Computed values

crystal	case	method	remark	result
Mg/Ta-substituted BaZrO₃ in the perovskite structure (1 Zr-site Mg and 2 Zr-site Ta per 8 f.u.)	lowest-energy config. found, stress = 0, SG P4/mmm	HSE06 on r2SCAN+rVV10 geometries	not checked against measurements; its symmetry isn't settled	theoretical bandgap 4.4 eV
polar orthorhombic HfO₂ (space group 29) with cation-site Ca at 6.25% and compensating O vacancies on 3.12% of the O sublattice	in-plane lattice fixed to the polar phase's (111) plane at 0% biaxial strain, most stable orientation of this phase, one Hf₃₀Ca₂O₆₂ special quasirandom structure	HSE06 on r2SCAN+rVV10 geometries	not checked against measurements	theoretical bandgap (counting any defect levels) 5.2 eV
tetragonal P42/nmc Hf₀.₅Zr₀.₅O₂ co-doped with Al on 6.25% of cation sites and Cl on 3.12% of anion sites	zero pressure, one Hf₁₅Zr₁₅Al₂O₆₂Cl₂ SQS	r2SCAN+rVV10	not checked against measurements	theoretical bandgap (counting any defect levels) 4.6 eV
Si,Ti-codoped polar orthorhombic ZrO₂ (Pca2₁) with 3.12% Si and 3.12% Ti on the cation sites	zero pressure, one Zr₃₀SiTiO₆₄ SQS	HSE06 on r2SCAN+rVV10 geometries	not checked against measurements; the polar phase is strongly distorted	theoretical bandgap (counting any defect levels) 4.9 eV
TiO₂ (anatase, 16 f.u.) with Sc on 1 of the Ti sites and 1 Li in interstitial positions	most stable arrangement identified, unstressed, Pmm2 (No. 25)	DD-PBE0 on r2SCAN+rVV10 geometries	not checked against measurements	theoretical bandgap 3.5 eV
Er-substituted Pbca ZrO₂ (antipolar orthorhombic), Er/(all cations) = 6.25%, compensating O vacancy site fraction = 1.56%	in-plane lattice fixed to the polar phase's (111) plane at -2% biaxial strain, most stable orientation of this phase, one Zr₃₀Er₂O₆₃ special quasirandom structure	HSE06 on r2SCAN+rVV10 geometries	not checked against measurements; 4f levels left out	theoretical bandgap (counting any defect levels) 4.8 eV
rock-salt MgO with 1 Zr on Mg sites and 1 Mg vacancy in a 16-formula-unit supercell	lowest-energy config. found, stress = 0, SG I4/mmm	HSE06 on r2SCAN+rVV10 geometries	not checked against measurements	theoretical bandgap 6.5 eV
bilayer of MoSiGeN4 (N-Si-N-Mo-N-Ge-N from the bottom) on MoSiGeN4 (N-Ge-N-Mo-N-Si-N from the bottom) in AbBcBbA BaAcAaB stacking	site letters run upward through the stack, cations lowercase and anions uppercase	LDA	not checked against measurements	theoretical bandgap 1.3 eV
vertical heterostructure of one HfSe₂ monolayer on one polar α-In₂Se₃-type In₂Te₃ monolayer	2×2 HfSe₂ on the octahedral side of a √3×√3 polar layer strained to match, 30° twist, P away from HfSe₂	HSE06 on r2SCAN+rVV10 geometries	not checked against measurements	theoretical bandgap 1.2 eV
tetragonal (P42/nmc) HfO2 with La on 12.5% of the cation sites and compensating vacancies on 3.12% of the O sites, with the dopants filling adjacent cation planes in turn, normal to the polar phase's b axis	stress-free, Hf28La4O62 cell	HSE06 on r2SCAN+rVV10 geometries	not checked against measurements; the tetragonal cell is distorted, and is tetragonal only on average	theoretical bandgap (counting any defect levels) 5.5 eV
Ge,Ce-codoped polar orthorhombic Hf₀.₅Zr₀.₅O₂ (Pca2₁) with 6.25% Ge and 6.25% Ce on the cation sites	zero pressure, one Hf₁₄Zr₁₄Ge₂Ce₂O₆₄ SQS	r2SCAN+rVV10	not checked against measurements	theoretical bandgap (counting any defect levels) 2.4 eV
GaN with dual cation substitution by Ca (16.7%) and Hf (16.7%) in the layered-hexagonal (h-BN-type) phase, layers held planar	lattice-matched in plane to wurtzite (0001), biaxially strained by +2%, one SQS supercell (Ga₃₂Ca₈Hf₈N₄₈)	r2SCAN+rVV10	the same calculation in HSE06 missed its lab check	theoretical bandgap (counting any defect levels) 1.7 eV